Simulation summary

## LuThSb in No. 139
r2SCAN+rVV10 results
enthalpy of formation: -0.8 eV atom⁻¹